DFT results

formula, symmetry, theory, remark, magnetic moment [μB/atom]
Li2MgZrO4, I-4m2, r²SCAN+rVV10, -, 0.00
Bi3GaS6, R3m, HSE06+D3, -, 0.00
Bi8Ge7MoTe20, Cm, r²SCAN+rVV10, the magnetic order is undecided, 0.10
TiPd5Si, P4/mmm, r²SCAN+rVV10, the magnetic order is undecided, 0.02
Y5Co2Au, I4/mcm, r2SCAN, -, 0.00
SiSe2 (silicon(IV) selenide), I-42d, r²SCAN+rVV10, -, 0.00
tetragonal chalcocite (dicopper sulfide), -, r2SCAN, -, 0.00
Sr4(CN2)N2, Pnma, r2SCAN, -, 0.00
RhIrO4, Cmmm, r2SCAN, -, 0.00
Cu2SnSe2S, Cmc21, r2SCAN, -, 0.00
In2SeS, R3m, optB86b-vdW, -, 0.00
Cu3TaTe4, P-43m, r²SCAN+rVV10, -, 0.00
SnSiTe3, P-31m, r²SCAN+rVV10, -, 0.00
Ni5MnO4(BO3)2, Pnma, r²SCAN+U, -, 0.00
Ni4TiGeO8, F-43m, r2SCAN, -, 0.00
HfPt2Zn4, I4/mmm, r2SCAN, -, 0.00
Ba4Hf3TiO12, Im-3m, r²SCAN+rVV10, -, 0.00
PrPdHg, P-62m, r2SCAN, 4f moments left out, 0.00
Ag8Al8PoS15, C2, r2SCAN, -, 0.00
Sr3Pd7B2, R-3m, r2SCAN, -, 0.00
Ag3PS4 (silver orthothiophosphate), Pmn21, HSE06, -, 0.00
Y2Si, Cmcm, r2SCAN, -, 0.00
Sb2Si3O9, P63/m, r²SCAN+D4, -, 0.00
TbCuOS, P4/nmm, r2SCAN, 4f moments left out, 0.00
Al2GeSe, I-42d, r²SCAN+rVV10, -, 0.00
Bi2TiO5, Cmc21, r²SCAN0, -, 0.00
MnPd6Bi, Fm-3m, r2SCAN, -, 0.00
ThMo2Si2C, P4/mmm, r2SCAN, -, 0.00
Mn2V3O8, C2/m, r2SCAN, -, 0.00
BiInTeO6, P321, r2SCAN, -, 0.00
NaCl-type barium monoselenide, -, r2SCAN, -, 0.00
InSn16(BF4)7F28, Cm, r²SCAN+rVV10, -, 0.00